Simulation summary

formula  space group  system  functional  remark  formation energy [eV/atom]  experimental value
niobium tetrachloride  #12  -  PBE+D3(BJ)  -  -1.40  formation enthalpy = -694.5 kJ/mol, or -1.44 eV/atom (298 K)
TiSnS$_{4}$  #12  isolated sheet, 1 ML  optB86b-vdW  doubtful: it includes the strain energy of another functional's geometry  -0.86  -
ordered Si$_{0.25}$Ge$_{0.75}$  #160  -  DFT (PBE)  -  0.02  -
CuPt-ordered InGaAs2  R3m  -  r2SCAN+D4  doubtful: it includes the strain energy of another functional's geometry  -0.38  -